{"compound": "CuGa3As2Te2", "space_group": "P-4m2", "method": "r²SCAN+rVV10", "crystallographic density D_x [g/cm³]": 5.71, "formation energy with respect to competing phases [meV/atom]": 16, "cohesive energy E_c [eV per atom]": 3.41}
{"compound": "BiSb2Sc3", "space_group": "P-3m1", "method": "r2SCAN meta-GGA", "crystallographic density D_x [g/cm³]": 6.25, "formation energy with respect to competing phases [meV/atom]": 6, "cohesive energy E_c [eV per atom]": 4.27, "DOS at the Fermi level [per eV per atom]": 0.15}
{"compound": "Sc4MgHfOs4", "space_group": "P4/m", "method": "r2SCAN meta-GGA", "crystallographic density D_x [g/cm³]": 10.38, "formation energy with respect to competing phases [meV/atom]": 256, "cohesive energy E_c [eV per atom]": 5.87, "DOS at the Fermi level [per eV per atom]": 0.46}
{"compound": "AgB3Re2", "space_group": "P-3m1", "system": "no spin", "method": "r²SCAN+rVV10", "crystallographic density D_x [g/cm³]": 13.06, "cohesive energy E_c [eV per atom]": 6.65, "DOS at the Fermi level [per eV per atom]": 0.30}